crystal & space group & system & functional & electron affinity [eV] \\
\hline
YScN$_{2}$(001) surface & No. 141 & d$_{slab}$ = 7.0 Å & DFT-LDA & 3.44 \\